First-principles data

We ran GLLB-SC on Li3SeH (space group Pm-3m, cubic) (+0.5% biaxial strain in the (111) plane) and found that its theoretical band gap is 6.07 eV.